Simulation summary

Crystal & Symmetry & Case & Method & Result \\
\hline
hexagonal sodium nickel copper arsenide Na₂NiCuAs₂ & No. 187 & - & AM05 & N(E) within ~0.4 eV of EF 0.601 states/eV per atom \\
rhombohedral niobium diselenide & No. 166 & - & rVV10 & N(E) within ~0.4 eV of EF 0.568 states/eV per atom \\
tetragonal intermetallic NiPdAl & No. 125 & 2 + 2 superlattice & DFT-PBEsol & N(E) within ~0.4 eV of EF 0.571 states/eV per atom \\
rhombohedral intermetallic Pt₂Mg₃Ag₃ & No. 166 & 1 + 1 superlattice & DFT (r2SCAN) & N(E) within ~0.4 eV of EF 0.343 states/eV per atom \\
Pt6AgAu & P4/mmm & 3 + 3 superlattice & DFT (r2SCAN) & N(E) within ~0.4 eV of EF 0.927 states/eV per atom \\
orthorhombic intermetallic Pd₂AlSn & No. 26 & 1 + 1 superlattice & HSEsol+SOC & N(E) within ~0.4 eV of EF 0.224 states/eV per atom \\
tetragonal intermetallic Mg₂RuCu & No. 123 & - & hybrid DFT (HSE06) & N(E) within ~0.4 eV of EF 0.330 states/eV per atom \\
cubic intermetallic AlCo₂ & No. 227 & - & DFT (r2SCAN) & N(E) within ~0.4 eV of EF 0.875 states/eV per atom; spin polarization ratio near the Fermi energy -48.54 %; largest single-site spin moment (m_max) 1.759 μ_B \\